crystal	case	method	remark	result
c-silicon	(Siᵢ + Ge_Si) complex, charge +1, spin 1/2, about Cs symmetry, nucleus: Ge with 4 Si at 2.39 to 2.43 Å, part of the defect, 3.09 Å from the atom with the most spin	PBEsol on HSE06 geometries	this charge is never the stable one; the isotropic part lacks core polarization	a_iso(⁷³Ge) -7.20 MHz; ⁷³Ge anisotropic hf coupling A_aniso (A∥ = A_iso + 2A_aniso) -0.59 MHz
monoclinic (P21/c) Hf0.5Zr0.5O2 with La on 12.5% of the cation sites, Ce on 6.25% of the cation sites and compensating vacancies on 3.12% of the O sites	stress-free, one quasi-random Hf13Zr13La4Ce2O62 cell	r2SCAN	not checked against measurements	pseudocubic short-axis length 5.237 angstrom; intermediate pseudocubic lattice constant 5.280 angstrom; largest pseudocubic lattice parameter 5.376 angstrom